First-principles data

1. Ca3RhBi3 in Pmn2_1: r2SCAN+rVV10 net spin moment 0.0 μB per atom
2. ordered Hg0.5Zn0.5F2 in C2/c: r2SCAN meta-GGA average volume per atom 13 Å^3/atom
3. FeIn2Te4 in Cm: r2SCAN meta-GGA (remark: the magnetic order is undecided) largest site-resolved magnetic moment 3.35 μB, energy change from FM to the most stable non-FM ordering -116 meV per magnetic atom
4. GaTi4SbO12 in P2_12_12: r2SCANh net spin moment 0.0 μB per atom
5. TiMoMnRu3Ga2 in Cmme, (0 1 0) surface plane: r2SCAN meta-GGA specific surface energy 2.3 J/m2
6. MnV11N6H2 in Imm2: r2SCAN meta-GGA G 121 GPa, modulus of elasticity in tension 301 GPa
7. Ti2CoPd5 in Cmcm: DFT (PBEsol) formation energy per atom -0.6 eV per atom
8. Y2RuO5 in I4/m: r2SCAN meta-GGA largest site-resolved magnetic moment 0.79 μB, μ0M 0.00 T, energy change from FM to the most stable non-FM ordering -87.9 meV per magnetic atom
9. Sc2Sn3N4 in R-3m: r2SCAN+rVV10 average volume per atom 15 Å^3/atom
10. NaNbF6 in Fm-3m: r2SCAN meta-GGA net spin moment 0.0 μB per atom
11. V5Mn2Zn3 in Pmm2: r2SCAN meta-GGA average volume per atom 14 Å^3/atom
12. CaY2HfSe6 in R-3m: r2SCAN meta-GGA formation energy per atom -1.9 eV per atom